First-principles data

[RPBE on r2SCAN geometries] Zr on Ta's site in amorphous Ru50Ta50, mean over sites (remark: not checked against measurements; a learned potential made the glass; only 2 sites gave a value): substitution energy with bulk Zr and bulk Ta as reference states = -0.19 eV
[scalar-relativistic PBE0] isolated neutral C–F atom pair, lowest-lying state found, measured from the free-atom dissociation limit (remark: not checked against measurements): V(r = 0.25 Å) = 839.7 eV, V(r = 0.3 Å) = 583.6 eV, V(r = 0.35 Å) = 420.5 eV, V(r = 0.4 Å) = 301.0 eV, V(r = 0.45 Å) = 213.6 eV, V(r = 0.5 Å) = 150.4 eV
[DFT (r2SCAN)] amorphous Ga-Zn oxide (Ga:Zn = 1:2), Zn atom (bonded to 4 O; 3.32 Å from the defect) at an O vacancy holding one H (charge -1; as H on metal; the missing O was bonded to 4 Zn; nearest metals Zn at 1.6 Å, Zn at 1.8 Å, Zn at 1.9 Å, Zn at 2.1 Å and Zn at 2.9 Å) (remark: not checked against measurements; a learned potential made the glass; it may ionize in a larger cell; metals trap two of the electrons, and in HSE06 such forms are almost never as stable as charge +1; without the cell's charged background, about 0.2 eV higher per unit of positive charge; with the core hole its sign may differ): initial-state Zn 1s binding energy relative to the average for zinc in the defect-free film = 0.04 eV, Zn 1s binding energy shift without final-state effects, relative to the same atom in the absence of the defect = -0.13 eV
[rev-vdW-DF2] a single Mo adatom on Si(100)-(2×1), with one Cl on each dimer atom (remark: the same calculation in r2SCAN+rVV10 missed its lab check on metal adatoms; the adatom is metastable, as it's lower once it enters or rearranges the surface; it lies within the top layers, so is no ordinary adatom): adatom binding energy relative to the free atom (negative = bound) = -3.750 eV
[hybrid DFT (HSE06)] monoclinic HfO2 (space group P21/c), As on O's site, charge +2, spin 1/2, on the O site with 3 Hf at a mean 2.08 Å, about C1 symmetry, nucleus: O with 4 Hf at 2.13 to 2.28 Å, 2.79 Å from the atom with the most spin (remark: this charge is never the stable one): integrated p spin density inside the atomic PAW sphere = 0.029 electrons
[RPBE] Σ17 (334) symmetric grain boundary with tilt axis [1-10] in fcc-Cu (remark: not checked against measurements; a lower structure may exist; may depend on the cell's size): separation energy = 1.98 J m-2
[DFT (r2SCAN)] NiAl (space group Pm-3m), free-standing 3.04 nm thick (110) film, 15 atomic layers, with 8.6 O atoms/nm² adsorbed in an ordered layer on the top face: vertical distance of oxygen above the slab's uppermost atom = 0.80 Å, closest contact distance from adsorbed oxygen to any aluminum atom = 1.77 Å, closest contact distance from adsorbed oxygen to any nickel atom = 1.94 Å
[transition-state theory on HSE06-D3(BJ)//r2SCAN+rVV10] amorphous Si3N4 with 4.3 NH2 and 4.3 NH per nm², reaction N-H* + Mo(NMe2)4 → N-Mo(NMe2)3* + HNMe2 (Mo(NMe2)4 = tetrakis(dimethylamido)molybdenum), 1.16 nm² cell, gas at 10 Pa (remark: r2SCAN+rVV10 missed its lab check on sticking probabilities; its edge-sharing tetrahedra may be unusually reactive; one patch of a glass that a learned potential made; the slab has a lower form): log10 of the reaction probability at 250 °C = -5.0
[r2SCAN with semicore states] In₂O₃ in the amorphous state, O atom (bonded to 4 In at 2.11 to 2.19 Å), melt-quench model no. 4, without defects (remark: such values missed their lab check; a learned potential made the glass): NQCC C_Q for ¹⁷O = -1.17 MHz
[PBE0-D3(BJ) on r2SCAN+rVV10 geometries] hydrogenated amorphous silicon carbonitride (a-SiCN:H, 39 at.% H, Si₃₆N₂₂C₂₈H₅₄ cell), reaction Si-CH3 + H2S → Si-SH + CH4 of one molecule with one Si-CH3 bond, for one 1.87 Å Si–C bond selected for low transition-state energy, attacked Si coordinated by 1 N and 3 C, leaving C by 3 H and 1 Si, at 111°, 111° and 112° to the breaking bond (remark: the glass is a bond-switching model): theoretical E_LUMO − E_HOMO at Γ for the starting cell without the molecule = 5.39 eV, theoretical Γ–Γ gap of the periodic cell at the reactant-complex geometry = 5.41 eV, theoretical HOMO–LUMO gap of the product cell at Γ = 5.39 eV
[optB88-vdW//rev-vdW-DF2] surface reaction TiBr₄* + AlCl₂* → AlBrCl₂* + TiBr₃* on the Al-terminated γ-TiAl(110) surface (remark: this method puts whole depositions too far uphill): ΔE_rxn (species adsorbed separately) = 0.15 eV
[transition-state theory on r2SCAN+rVV10] amorphous SiO2 with 4.1 OH per nm², MoO2Cl2 adsorbed on a full inhibitor layer of 1,3-dimethylimidazol-2-ylidene (bound by IMe + H* → C5H9N2*; 0.7 per nm²), 1.45 nm² cell (remark: not checked against measurements; one patch of a glass that a learned potential made; the slab has a lower form; with estimated vibrations): Ea(molecular desorption, 400 °C) in the Arrhenius rate law = 1.49 eV, log10 of the prefactor of molecular desorption in s⁻¹ at 400 °C = 17.6, log10 of the rate coefficient for molecular desorption in s⁻¹ at 250 °C = 3.2, log10 of the rate coefficient for molecular desorption in s⁻¹ at 400 °C = 6.4, log10 of the rate coefficient for molecular desorption in s⁻¹ at 550 °C = 8.4
[DFT (PBEsol)] In at the coincidence interface of Mo(001) with TiN(001), one solute atom per 0.79 nm², matched at 8:9 surface cells, rotated by 45°, TiN strained by -0.7% and -0.7% (remark: not checked against measurements; an idealized interface, with no sites tried inside the TiN): segregation energy at the preferred site with respect to the substitutional position in bulk Mo (negative = exothermic) = -1.36 eV
[ωB97M-V//ωB97X-D3(BJ)] the gas-phase dissociation IrO2F2⁻ → IrOF2 + O⁻ (remark: not checked against measurements; unsure, as CCSD(T) disagrees): energy change on dissociation at 0 K = 5.83 eV
[DFT (r2SCAN)] wz-GaN:Mg,Zr with 4.17% Mg and 4.17% Zr as percentages of all cation sites, fully relaxed, single Ga₄₄Mg₂Zr₂N₄₈ SQS (remark: not checked against measurements): ε⊥^S (static, E ⊥ c) = 9.87, κ33 (static, fixed strain) = 11.21
[r2SCAN+rVV10] nonpolar o-phase (Pbcn) ZrO₂ (011) film with 8 layers of metal ions and vacuum on both sides, indexed in a 5.0 × 5.6 × 5.2 Å basis, double-sided H₂O adsorption, 3 per side per 38 Å² cell (remark: not checked against measurements; the Pbcn crystal isn't quite a minimum; sensitive to the arrangement of H): mean QTAIM charge of the cations in cation plane 7 from the surface with the higher vacuum level = 2.68 e, mean QTAIM charge of the cations in cation plane 8 from the surface with the higher vacuum level = 2.70 e
[rev-vdW-DF2] loss of a C atom from CH₃C* to the Ru(10-11) surface, leaving CH₃* + C* (remark: not checked against measurements): ΔE_rxn (species adsorbed separately) = -0.12 eV
[ωB97M-V/SMD//B3LYP-D4] water-induced Ga–As bond scission in aqueous Ga(OH)₂(H₂O)-AsH₂ (a molecular model of GaAs), pure-water hydrolysis, 4 explicit water molecules added (remark: this method missed its lab check; the change with temperature is unreliable; the metal has fewer neighbors than in many solids, so may react far more easily than its film; the metal may hold too few waters; ωB97M-V's barriers on metals are below measured ones): effective activation Gibbs energy at 80 °C (maximum rise above the lowest preceding minimum, reactants included) = 88.3 kJ mol⁻¹, log10 k (Eyring, per bond, k in s⁻¹, 80 °C, pure water) = -0.2, effective activation Gibbs energy at 160 °C (maximum rise above the lowest preceding minimum, reactants included) = 105.7 kJ mol⁻¹, log10 k (Eyring, per bond, k in s⁻¹, 160 °C, pure water) = 0.2
[HISS] N on O's site in amorphous In-Ga-Zn oxide (In:Ga:Zn = 1:1:4), at an O site originally bonded to Ga at 1.82 Å, Zn at 1.90 Å, Zn at 1.94 Å, Fermi level at the conduction band minimum, against ½N2 and ½O2 (remark: a learned potential made the glass; not checked against measurements, and a related check on crystals missed; one site in one model): formation energy in charge state +1 = 5.96 eV, formation energy in charge state -1 = 3.92 eV
[r2SCAN+rVV10] Pca2₁ HfO₂ with 6.25% V on cation sites and 3.12% N on anion sites, fully relaxed, single Hf₃₀V₂O₆₂N₂ SQS: effective coordination of N atoms = 1.0, d_mean(N), bond length = 1.642 Å
[DFT (r2SCAN)] Ti vacancy in a stack of amorphous SiO2 between TiN(001) electrodes with 1.7 more O per nm², electrode surface layer at interface 1, local coordination 5×N, areal concentration 8.6×10¹³ cm⁻² (remark: one site in one model): closest N-N approach across the vacancy = 3.08 Å
[HSE06 on r2SCAN geometries] low-density amorphous InGaZnO₄ (4.75 g/cm³), In atom (neighbours O at 2.09, 2.09, 2.10 and 2.24 Å; nearest metal Ga at 3.09 Å; 1.73 Å from the defect) at an O vacancy (charge +1; the missing O was bonded to 1 In and 2 Ga; nearest metals In at 1.7 Å, Ga at 1.8 Å, Ga at 2.3 Å, Ga at 3.2 Å and Ga at 3.6 Å) (remark: a learned potential made the glass; this form is never the stable one in HSE06): integrated s spin density within the atom's PAW sphere = 0.065 electrons, p component of the local spin magnetization in the PAW sphere = 0.044 electrons, d contribution to the atomic spin moment inside the PAW sphere = 0.011 electrons
[vdW-DF2] N₂H₄ adsorption complex on clean Rh(111), non-dissociative adsorption, θ = 1.01 nm⁻²: shortest adsorbate–surface N–Rh distance = 2.25 Å
[r2SCAN+rVV10 + SOC] adatom of O on free-standing monolayer WS2 (2H) under 2% biaxial compression (remark: such values missed their lab check): acceptor ionization energy (0/-1) = 2.11 eV, (0/-1) defect level below the bottom of the conduction band = -0.35 eV, (0/-1) charge transition level relative to the vacuum level = -3.54 eV
[LAK] orthorhombic NiTiSi (space group Pnma), r²SCAN meta-GGA geometry, axes labelled c, a, b from longest to shortest: ballistic-limit conductance per cross-sectional area, current crossing the (001) plane = 0.0585 ×10¹⁵ S/m², ballistic-limit conductance per cross-sectional area, current crossing the (100) plane = 0.0565 ×10¹⁵ S/m², ballistic-limit conductance per cross-sectional area, current crossing the (010) plane = 0.0801 ×10¹⁵ S/m², ballistic-limit conductance per cross-sectional area, current crossing the (110) plane = 0.0764 ×10¹⁵ S/m², ballistic-limit conductance per cross-sectional area, current crossing the (101) plane = 0.0574 ×10¹⁵ S/m², ballistic-limit conductance per cross-sectional area, current crossing the (011) plane = 0.0769 ×10¹⁵ S/m²
[DFT (LDA)] rock salt-type Al₀.₈₃Sc₀.₁₇N:Lu (16.7% of cations), fully relaxed, single Al₃₂Sc₈Lu₈N₄₈ SQS (remark: not checked against measurements): lattice constant a = 4.231 Å
[B2GP-PLYP-D3(BJ)//ωB97X-D3(BJ)] gas-phase dissociation P(tBu)Cl2 → PCl2 + tBu (remark: not checked against measurements): dissociation energy at 0 K = 2.73 eV
[B2GP-PLYP-D3(BJ)//ωB97X-D3(BJ)] gaseous CdO, name: cadmium monoxide (remark: not checked against measurements; not a one-electron transition, so may not be a spectrum's first strong band; the neutral has a lower form): electron affinity at the fixed neutral geometry = 2.03 eV
[transition-state theory on r2SCAN-D4//PBE0-D3(BJ)] gas-phase reaction Si2Cl6 + NH3 → Si(SiCl3)Cl2(NH2) + HCl (remark: not checked against measurements; the barrier from the reactants' complex may be much higher): log10 of the pseudo-first-order rate constant in s⁻¹ at 100 Pa of co-reactant and 200 °C = -1.2, log10 of the pseudo-first-order rate constant in s⁻¹ at 100 Pa of co-reactant and 300 °C = -0.6, log10 of the pseudo-first-order rate constant in s⁻¹ at 100 Pa of co-reactant and 400 °C = -0.1
[r2SCAN with HSE06 band edges + a polaron self-interaction correction] wurtzite AlN (space group P63mc), Li on Al's site (remark: the host's gap may be too narrow): (-1/-2) defect level above the top of the valence band = 2.14 eV, (-1/-2) defect level below the bottom of the conduction band = 3.45 eV
[r2SCAN ΔSCF on r2SCAN+rVV10 geometries] bare Mo(110), C atom (in C2H6Ga; bonded to 3 H and Ga, and to Mo of the surface) of the adsorbed product of the step GaMe3 → GaMe2* + Me*, coverage 0.89 per nm² (remark: its lab check passed, but had no case like this; the product may have lower forms): C 1s binding energy (referenced to the Fermi level, calibrated to one measured line) = 283.43 eV
[DFT (r2SCAN)] C_i near the SiO₂/4H-SiC interface on the polar c-plane faces, 1.0 Å into the amorphous SiO2 from interface 1, the Si face, (0001), of 4H-SiC against SiO2, bonded to 1 H + 1 O + 1 Si at charge +2, bonded to 1 O + 3 Si at charge -2 (remark: one site in one model; the defect moves or rebonds away from this site; the same calculation in HSE06 missed its lab check): U_eff (q = +1) = -0.58 eV